Q: What does HSE06 hybrid DFT give for a Si dangling bond (backed by two Si and one Ge, a model of the Pb1 centre) near the interface of SiO₂ on Si₀.₅Ge₀.₅(001) coherently strained to Si (1.0 Å into the Si0.5Ge0.5 from interface 1, total charge +1, reaction: Si-H + H on an anion → bare Si + H2) (remark: one path at one site in one model; the products have a lower arrangement; this method missed its lab check)?
A: The final-state energy EFS measured from the separated neutral dangling bond, gas-phase H₂ and hole at the top of the Si₀.₅Ge₀.₅ valence band is 0.46 eV.